1. perovskite SrTiO3 supercell of 4 formula units with 2 Sr replaced by Na and 1 O removed, lowest arrangement found, stress-free, space group Cm, pseudocubic axes a ≤ b ≤ c: r2SCAN+rVV10 (remark: not checked against measurements; omits the quantum motion that keeps real SrTiO3 non-polar; includes local shifts around the defects) mean polar displacement of Ti along a 0.000 Å, mean polar displacement of Ti along b 0.163 Å, mean polar displacement of Ti along c 0.120 Å, ionic polarization from formal charges 26.2 μC/cm²
2. 2H-aluminum nitride, Al antisite on the N site (Al_{N}), charge 0, spin 1, about C3v symmetry, nucleus: Al with 4 Al at 2.29 to 2.33 Å, part of the defect and with the most spin: HSE06 quadrupole coupling eQVzz/h of ²⁷Al -26.9 MHz, field-gradient asymmetry η 0.00, net spin on the atom (in its Voronoi cell) 0.762 electrons, net s spin on the atom (in its PAW sphere) 0.005 electrons, net p spin on the atom (in its PAW sphere) 0.324 electrons, net d spin on the atom (in its PAW sphere) 0.015 electrons
3. step with initial state CO* and final state C* + O* on Ir (111): optB88-vdW//rev-vdW-DF2 (remark: not checked against measurements) reaction energy (each species adsorbed separately) 1.36 eV
4. low-density non-crystalline InGaZnO4 (mass density 4.75 g/cm³), In atom (bonded to 5 O at 2.05 to 2.24 Å), defect-free, quenched sample 5: LAK on r2SCAN geometries (remark: such values missed their lab check, which had only other elements; a learned potential made the glass; the sign means little, as η is near 1) quadrupole coupling C_Q of ¹¹⁵In 228 MHz